formula	symmetry	case	theory	remark	result
Ru2SrGeP	#107	-	HISS+SOC	-	calculated band gap 0.00 eV
Au2ScYO6	#10	-	rMS-RPBEl	-	calculated band gap 0.47 eV
RhRuMo3Nb3	#25	-	HSEsol	-	volume 15.5 Å³/atom
AuY2LiO2Te2	#115	+0.8% uniaxial strain parallel to [100]	HSE	-	volume 19.8 Å³/atom
Sc2NbSiO7	Cm	-	TPSS	doubtful: it includes the strain energy of another functional's geometry	energy of formation -2.97 eV/atom
Y2NiAuC	P4/mmm	-	r²SCAN+rVV10	-	density of states within about 0.2 eV of the Fermi level 0.606 states/eV per atom
La2PtS	R-3m	on the lattice of La2PtSe	HSE	-	density of states within about 0.2 eV of the Fermi level 0.525 states/eV per atom; mean Fermi velocity 2.625 10⁵ m/s
B2CSe	#122	-	PET-OMat-S (machine-learned potential)	-	lowest optical phonon at the zone centre (negative if imaginary) 240.5 cm⁻¹; mean lattice thermal conductivity at 300 K 61.57 W/(m K); lattice thermal conductivity across the c axis at 300 K 59.13 W/(m K); lattice thermal conductivity along the c axis at 300 K 66.44 W/(m K); mean lattice thermal conductivity at 300 K with a single isotope of each element 70.31 W/(m K)
Sn2LaKO6	#44	-	MACE-MPA-0+D3(BJ) (machine-learned potential)	-	energy of formation -2.37 eV/atom
Sc3In2N5	#160	-	MACE-MPA-0 (machine-learned potential)	-	shear modulus (Hill average) 41.79 GPa; Young's modulus (Hill average) 112.6 GPa; elastic constant C11 200.6 GPa; elastic constant C12 100.5 GPa; elastic constant C13 81.88 GPa; elastic constant C33 179.7 GPa
NiTa2	#129	-	r²SCAN	-	density 15.01 g/cm³; mean distance to the nearest neighbour 2.671 Å; lattice constant a 3.202 Å; lattice constant c 9.073 Å; mean distance from the Ni site to its 14 nearest neighbours 2.814 Å
Sr4S3O	C2/m	-	DD-PBE0	-	calculated smallest direct gap 3.998 eV
BiInO3	Pna21	+1.5% biaxial strain in the (010) plane	DFT-LDA	-	calculated smallest direct gap 2.954 eV
Sc2Ni5RhB4	Cmmm	-	r²SCAN	-	energy of formation -0.55 eV/atom
AgLi4Cl5	#160	-2% uniaxial strain parallel to [1-100]	r²SCAN	-	energy relative to the unstrained cell 0.524 meV/atom; uniaxial stress, positive in tension -0.372 GPa
HfGe3Si2N8	#160	-	PET-OMat-S (machine-learned potential)	-	energy of formation -0.44 eV/atom